Computed values

| Crystal | System | Method | Remark | Result |
|---|---|---|---|---|
| Cl-doped 2H-WSe2 (P63/mmc) with 1% of Se sites substituted (3.2×10²⁰ cm⁻³) | bulk layered crystal, periodic array of neutral dopants, at the undoped r2SCAN+rVV10 lattice, no spin-orbit coupling | TASK on r2SCAN+rVV10 geometries | not checked against measurements | magnetic moment per dopant 0.38 μB; magnetic moment on Cl 0.01 μB; magnetic moment on Cl's neighbors 0.26 μB |
| 2H-WS2 (P63/mmc) with Sb on 6.25% of the S sites (2.3×10²¹ cm⁻³) | bulk layered crystal, periodic array of neutral dopants, at the undoped r2SCAN+rVV10 lattice, no spin-orbit coupling | TASK on r2SCAN+rVV10 geometries | not checked against measurements; its carriers are neither clearly free nor bound | magnetic moment per dopant 0.63 μB; magnetic moment on Sb 0.14 μB; magnetic moment on Sb's neighbors 0.18 μB |
| Si3Ge (P-4m2) with N on 2.08% of the Ge sites (2.5×10²⁰ cm⁻³) | ordered alloy, periodic array of neutral dopants, at the undoped r2SCAN lattice, site symmetry m, no spin-orbit coupling | DFT (r2SCAN) | not checked against measurements; another form is close in energy, and other methods may prefer it | magnetic moment per dopant 1 μB; magnetic moment on N 0.05 μB; magnetic moment on N's neighbors 0.23 μB |